First-principles data

compound; symmetry; functional; result
Ce6Os2Pb; C2/m; r2SCAN; "states at the Fermi level per eV per atom of its element (Ce 5d) 0.55; states at the Fermi level per eV per atom of its element (Ce 4f) 1.79; states at the Fermi level per eV per atom of its element (Os 5d) 0.20; states at the Fermi level per eV per atom of its element (Pb 6s) 0.022; states at the Fermi level per eV per atom of its element (Pb 6p) 0.20"
orthorhombic intermetallic Ti6CoRh5; Cmmm; r2SCAN; "states at the Fermi level per eV per atom of its element (Ti 3d) 1.30; states at the Fermi level per eV per atom of its element (Co 3d) 0.30; states at the Fermi level per eV per atom of its element (Rh 4d) 0.66"
monoclinic Y6BiP3S2; C2/m; r2SCAN; "states at the Fermi level per eV per atom of its element (Y 4d) 0.46; states at the Fermi level per eV per atom of its element (Bi 6s) 0.002; states at the Fermi level per eV per atom of its element (Bi 6p) 0.14; states at the Fermi level per eV per atom of its element (P 3p) 0.068; states at the Fermi level per eV per atom of its element (S 3p) 0.063"
rhombohedral Bi6SbO12; R-3; r2SCAN; "states at the Fermi level per eV per atom of its element (Bi 6s) 0.29; states at the Fermi level per eV per atom of its element (Bi 6p) 0.11; states at the Fermi level per eV per atom of its element (Sb 5s) 0.002; states at the Fermi level per eV per atom of its element (Sb 5p) 0.014; states at the Fermi level per eV per atom of its element (O 2p) 0.56"